Computed values

formula & symmetry & theory & remark & energy of mixing from AsP and SbAs in the R3m structure [meV/atom] \\
\hline
Sb$_{3}$As$_{4}$P & R3m & SCAN & doubtful: it includes the strain energy of another functional's geometry & 25.80 \\
SbAs$_{2}$P & Pm & SCAN & doubtful: it includes the strain energy of another functional's geometry & 48.06 \\